Relaxed structures from a DFT study of As on Si's site next to Mg on Si's site in SiO2 (P3221)

They can include metastable forms and reference structures, such as a clean host or a free molecule. Learned potentials proposed many of the starting structures, and made any amorphous part.

A periodic cell (AsMgO96Si46, charge -1), relaxed in HSEsol:
144
Lattice="-12.3311 4.2716 0 -2.4662 -12.8149 0 7.3987 4.2716 10.8366" pbc="T T T"
Si -13.511 -6.319 0.002
Si -8.577 -6.296 0.011
Si -1.113 -1.978 0.009
Si -11.07 -2.001 0.081
Si -6.064 -2.034 0.06
O -4.644 -10.347 0.645
O -2.168 -6.197 0.575
O -7.053 2.523 0.622
O -11.986 2.622 0.572
O -12.075 -6.048 0.671
O -7.141 -6.039 0.683
O -9.6 -1.775 0.705
O -4.639 -1.755 0.741
O -2.204 -11.083 1.139
O -4.671 -6.806 1.114
O -4.635 1.762 1.127
O -9.523 1.881 1.106
O -9.606 -6.77 1.153
O -12.078 -2.541 1.197
O -7.12 -2.52 1.174
O -2.143 -2.414 1.167
Si -11.024 1.964 1.727
Si -3.649 -10.866 1.805
Si -1.241 -6.677 1.834
Si -11.053 -6.537 1.81
Si -6.086 -6.516 1.803
Si -8.562 -2.245 1.826
Si -6.073 2.028 1.795
Si -3.57 -2.219 1.869
O -11.528 0.571 2.175
O -1.749 -8.175 2.267
O -1.705 0.573 2.441
O -11.56 -7.899 2.473
O -6.598 -7.873 2.492
O -9.062 -3.614 2.516
O -4.062 -3.627 2.465
O -6.606 0.672 2.472
O -5.949 -5.374 2.926
O 1.398 -1.183 2.911
O -5.979 3.161 2.936
O -3.597 -9.796 3.004
O -10.935 -5.403 2.954
O -8.447 -1.126 2.97
O -3.555 -1.107 3.034
O -1.345 -5.771 3.089
Si -2.605 -8.646 3.541
Mg -0.4 -4.218 3.51
Si -7.547 -8.512 3.618
Si -10.004 -4.289 3.616
Si -4.972 -4.289 3.604
Si -7.515 0.005 3.621
Si -10.035 4.213 3.582
Si -2.628 0.052 3.662
O -3.513 -7.507 4.225
O -8.501 -7.376 4.242
O -11.015 -3.161 4.24
O -1.403 -2.843 4.246
O -3.584 1.249 4.185
O -5.895 -3.164 4.293
O -8.441 1.102 4.322
O 1.362 1.058 4.271
O -1.648 -9.241 4.699
O -4.071 -4.984 4.733
O -6.577 -0.67 4.742
O -9.071 3.611 4.726
O -9.109 -4.898 4.802
O -4.189 3.694 4.809
O -1.757 -0.381 4.94
O 0.798 -4.779 4.982
Si -3.575 -6.372 5.358
Si -8.576 -6.29 5.427
As 1.292 -6.236 5.427
Si -6.02 -2.018 5.407
Si -1.244 -1.859 5.429
Si 1.274 2.201 5.393
Si -8.585 2.257 5.43
Si -3.664 2.293 5.406
O -9.455 -1.882 5.987
O 0.257 -1.688 6.049
O -2.145 -6.176 6.079
O -7.128 -6.069 6.08
O -4.608 -1.694 6.085
O 2.715 2.445 6.07
O -7.156 2.528 6.114
O -2.237 2.522 6.105
O -4.642 -6.823 6.491
O -4.693 1.765 6.528
O 0.234 1.764 6.54
O -7.036 -2.547 6.553
O 2.707 -2.476 6.563
O -7.136 6.029 6.558
O 0.358 -6.908 6.669
O -2.13 -2.293 6.733
Si -6.06 -6.547 7.195
Si -8.474 -2.333 7.213
Si 1.247 -2.207 7.188
Si -6.11 2.037 7.232
Si -1.198 2.015 7.224
Si 3.748 1.996 7.215
Si -1.148 -6.58 7.256
Si -3.618 -2.158 7.27
O -1.596 -7.948 7.946
O -9.051 -3.673 7.858
O -4.14 -3.558 7.855
O 0.762 -3.579 7.881
O 3.262 0.636 7.904
O -6.617 0.665 7.899
O -1.718 0.669 7.923
O -4.112 4.931 7.915
O -5.932 -5.39 8.304
O -1.043 -5.402 8.336
O 3.882 -5.436 8.303
O 3.842 3.152 8.332
O -3.645 -1.06 8.449
O 1.363 -1.098 8.36
O -1.05 3.146 8.364
O -5.985 3.171 8.36
Si 2.324 -8.559 9.008
Si -5.028 -4.258 8.994
Si -0.134 -4.26 9.021
Si -7.549 -0.028 9.01
Si 2.336 -0.024 9.043
Si -2.643 0.029 9.075
Si -0.112 4.241 9.061
Si -5.055 4.285 9.056
O 1.402 -7.41 9.65
O -5.99 -3.184 9.703
O -1.079 -3.176 9.729
O 3.784 -3.231 9.66
O -5.992 5.411 9.715
O -1.018 5.406 9.681
O 1.45 1.109 9.757
O -3.544 1.152 9.762
O -4.03 -4.889 10.082
O 0.811 -4.927 10.143
O -6.63 -0.699 10.14
O 3.28 -0.713 10.142
O 5.715 3.631 10.147
O -1.684 -0.66 10.174
O -4.141 3.621 10.19
O 0.796 3.591 10.217
Si 1.313 -6.298 10.814
Si 3.77 -2.093 10.805
Si -1.107 6.565 10.802
